DFT results

TiSi2 [#70], scandium impurity atoms dissolved, element-rich limits at μi = μi(pure element) or where a vacancy formation energy reaches zero, other compounds neglected
functional: PBEsol on r2SCAN geometries
remark: the same calculation in r2SCAN missed its lab check; this route is in doubt
equilibrium activation energy for diffusion by the Ti vacancy mechanism, relative to its most stable site (Ti-rich limit): 8.46 eV
Si-rich equilibrium activation enthalpy of diffusion via V_Ti, with its most stable site as the zero of energy: 5.99 eV

Ti2N [#136], calcium impurity atoms dissolved, element-rich limits at μi = μi(pure element) or where a vacancy formation energy reaches zero, other compounds neglected
functional: optB86b-vdW on r2SCAN geometries
remark: the same calculation in r2SCAN missed its lab check
equilibrium activation energy for diffusion by the Ti vacancy mechanism, relative to its most stable site (Ti-rich limit): 5.89 eV
N-rich equilibrium activation enthalpy of diffusion via V_Ti, with its most stable site as the zero of energy: 3.72 eV

TiB2 [#191], tantalum impurity atoms dissolved, element-rich limits at μi = μi(pure element) or where a vacancy formation energy reaches zero, other compounds neglected
functional: optB86b-vdW on r2SCAN geometries
remark: the same calculation in r2SCAN missed its lab check; may not be converged with the cell's size; this route is in doubt
equilibrium activation energy for diffusion by the Ti vacancy mechanism, relative to its most stable site (Ti-rich limit): 12.48 eV
B-rich equilibrium activation enthalpy of diffusion via V_Ti, with its most stable site as the zero of energy: 9.19 eV

Ti5Si3 [P63/mcm], dissolved Fe, rich limits set by the pure elements or spontaneous vacancies, ignoring other compounds
functional: RPBE on r2SCAN geometries
remark: the same calculation in r2SCAN missed its lab check; this route is in doubt
equilibrium activation energy for diffusion by the Ti vacancy mechanism, relative to its most stable site (Ti-rich limit): 5.69 eV
Si-rich equilibrium activation enthalpy of diffusion via V_Ti, with its most stable site as the zero of energy: 3.97 eV